AuAlS2(10-10) surface (space group R-3m), 10.2 Å film by optB88-vdW → E_vac − E_VBM 5.92 eV
Ga3AlPAs3 (space group P3m1), (11-20) surface, 7.9 Å film by HISS+SOC → E_vac − E_VBM 5.96 eV